Calculated properties

the reaction SiCl2(CH3)2* → SiCl2CH3* + CH3* on Ni(111) by rev-vdW-DF2 (remark: not checked against measurements) → reaction energy relative to isolated adsorbed species, without coadsorbate interactions -0.66 eV
surface reaction SiCl₂F_ads → SiClF_ads + Cl_ads on tetragonal MoSi₂(110) terminated by both Mo and Si atoms by RPBE//rev-vdW-DF2 (remark: not checked against measurements) → reaction energy relative to isolated adsorbed species, without coadsorbate interactions -0.24 eV
H₂* → 2 H* on Cp-precovered Ir(111) (1.2 Cp/nm²), simulation cell of 1.61 nm² in the surface plane by RPBE//rev-vdW-DF2 (remark: not checked against measurements) → reaction energy relative to isolated adsorbed species, without coadsorbate interactions -0.71 eV
α-cristobalite SiO₂(101) with a single-silanol surface concentration of 4.9 × 10¹⁴ cm⁻², reaction O-Zr(NEtMe)3* + N2H4 → O-Zr(NEtMe)2(NHNH2)* + HNEtMe (co-reactant's ligand exchange; following O-H* + Zr(NEtMe)4 → O-Zr(NEtMe)3* + HNEtMe; the grafted Zr is bonded to one O and one OH of the surface), periodic cell with a 1.63 nm² cross section by HSE06-D3(BJ)//r2SCAN+rVV10 (remark: not checked against measurements; other bonds change too) → ΔE from infinitely separated reactants to infinitely separated products -1.34 eV, reaction energy from isolated reactants to adsorbed products (before desorption) -1.22 eV
the reaction CH2N* → HCN* + H* on Sc/Si-terminated ScSi(010) (axes c < a < b) by rev-vdW-DF2 (remark: not checked against measurements) → reaction energy relative to isolated adsorbed species, without coadsorbate interactions 0.19 eV
*CH₃CH₂OH → *CH₂CH₂OH + *H on CH₂CHCH₂*-precovered Ru(0001), 2.9 CH₂CHCH₂* nm⁻², simulation cell of 1.02 nm² in the surface plane by rev-vdW-DF2 (remark: not checked against measurements) → reaction energy relative to isolated adsorbed species, without coadsorbate interactions -0.17 eV
MgF2(110), ligand transfer F* + BCl3 → Cl* + BFCl2, which hands Cl to a top Mg atom (originally bonded to 5 F; already with 1 Cl in place of as many F), 1.58 nm² cell by ωB97M-V//r2SCAN+rVV10 (remark: not checked against measurements; a state may be metastable) → reaction energy with the surface in its lowest-energy configuration found, separated reactants to separated products -0.39 eV
the reaction SiCl2CH2CHCH2* → CH2CHCH2* + SiCl2* on Co/Si-terminated CoSi2(110) by rev-vdW-DF2 (remark: not checked against measurements) → reaction energy relative to isolated adsorbed species, without coadsorbate interactions 0.62 eV